We ran DFT-PBEsol on GaCo3Mg2 (space group P6_3/mmc) and found that its stiffness matrix element C13 is 73.98 GPa, its stiffness matrix element C33 is 206.0 GPa, its stiffness matrix element C44 is 56.29 GPa, its largest local magnetic moment (spin contribution) is 1.262 Bohr magnetons, its Poisson's ratio (Voigt–Reuss–Hill average) is 0.288 and its polycrystalline P-wave velocity is 5.873 km/s.
We ran DFT-r2SCAN on a neutral Fe vacancy (8-fold site) in Fe3Co4Si (space group I4/mmm) (32-atom cell) and found that its mean outward relaxation of the nearest neighbours around the defect is 0.002 Å and its maximum host-atom displacement Δr_max is 0.052 Å.
When Y2MgTe4 (space group C2/m) is calculated with DFT-PBEsol, the E_form is -1.3 eV/atom.
We ran DFT (LDA) on an indium-for-gallium substitution in chalcopyrite silver gallium selenide (1/8 substitution) and found that its theoretical E_LUMO − E_HOMO is 0.048 eV.
We ran DFT-HSE06 on Hf substituting for Mo (site 3 of 4) in W2Mo7Pt3 (space group Pm) (1 in 14) and found that its substitutional energy is -0.5 eV.
We ran PET-OMAD-S (machine-learned potential) on a neutral missing tin atom (site 2 of 4) in Sn9La2Mg (space group P4/mmm) (24 atoms per supercell, pure elements as reference) and found that its ΔEf is 0.6 eV.
When a Rh2CsAs2(101) slab (space group I4/mmm) (7.7 Å thick film) is calculated with DFT-r2SCAN, the average DOS within approximately ±0.2 eV of the Fermi level is 0.699 states/eV per atom.
We ran r2SCAN+rVV10 on an iron-for-ruthenium substitution in AgRuF6 (space group P-31c) (1/6 substitution) and found that its total magnetization of the cell is 18 Bohr magnetons and its largest local magnetic moment (spin contribution) is 2.958 Bohr magnetons.
We ran DFT (LDA) on perovskite AlTi3C and found that its atomic volume is 14 Å³ per atom.
When a copper-for-zinc substitution in ZnPt4La (space group Cmmm) (1/6 substitution) is calculated with r2SCAN+SOC (remark: doubtful: it includes the strain energy of another functional's geometry), the substitutional energy is 0.7 eV.
We ran DFT-PBEsol on a neutral missing gallium atom in GaCr3C (space group Cmcm) (30-atom supercell) (remark: doubtful) and found that its mean outward relaxation of the nearest neighbours around the defect is -0.070 Å and its maximum host-atom displacement Δr_max is 0.204 Å.
When the (101) surface of AgCu2Al2 (space group P4/mbm) (10.3 Å film) is calculated with r2SCAN+rVV10+SOC (remark: doubtful: it includes the strain energy of another functional's geometry), the γ_surf is 1.5 J/m2.
When an Al8Rh(100) slab (space group I4/mmm) (8.4 Å thick film) is calculated with HSEsol, the average DOS within approximately ±0.2 eV of the Fermi level is 0.319 states/eV per atom.
When InAuTe2 (space group Pccm) is calculated with rVV10 (remark: doubtful: the gap is so narrow that the bands may be inverted), the harmonic average of the effective mass of holes over crystal directions is 0.358 m_0.
When a Co4RhIr3(11-20) slab (space group R3m) (4.0 Å thick film) is calculated with DFT-r2SCAN (remark: doubtful), the theoretical bandgap is 0.0 eV.
We ran DFT (LDA) on the (001) surface of RuAsSe (space group P21/c) (14.1 Å film) (remark: doubtful: it includes the strain energy of another functional's geometry) and found that its γ_surf is 1.2 J/m2.